Computed values

| crystal | case | method | result |
|---|---|---|---|
| Sb2Te3 | recoiling Te atom, tetradymite structure, bonded to 6 Sb, 140-atom cell at 0 K, at r2SCAN+rVV10's lattice, kicked about 3° off [11-20], 45° from pointing at a bonded neighbour, on a line that passes 0.2 Å from the Te atom 4.3 Å ahead, one trajectory after a recoil of 22.6 eV | r2SCAN molecular dynamics | kinetic energy of the primary knock-on atom at 6.85 fs 22.26 eV; kinetic energy of the primary knock-on atom at 10.74 fs 21.74 eV; kinetic energy of the primary knock-on atom at 16.67 fs 20.46 eV; kinetic energy of the primary knock-on atom at 24.96 fs 17.75 eV; kinetic energy of the primary knock-on atom at 36.4 fs 13.22 eV; kinetic energy of the primary knock-on atom at 55.67 fs 1.53 eV |
| ordered In0.5Ga0.5As | As recoil, CuAu-type ordered zinc blende, 2 Ga + 2 In nearest neighbours, 144-atom supercell, 0 K, PKA ≈3° from [1-11] and 5° from the nearest bond, impact parameter 0.2 Å to the Ga atom 2.5 Å ahead along the path, single trajectory at E_PKA = 9.95 eV | r2SCAN molecular dynamics | kinetic energy of the primary knock-on atom at 7.46 fs 8.96 eV; kinetic energy of the primary knock-on atom at 9.8 fs 8.08 eV; kinetic energy of the primary knock-on atom at 12.27 fs 6.81 eV; kinetic energy of the primary knock-on atom at 18.07 fs 2.98 eV; kinetic energy of the primary knock-on atom at 28.89 fs 0.07 eV; kinetic energy of the primary knock-on atom at 39.48 fs 0.38 eV |